HSE06 gives cubic pyrochlore calcium pyroniobate a theoretical band gap of 2.9 eV. Experimentally, Ca2Nb2O7 (phase not stated) has a band gap of 4.3 eV (powder).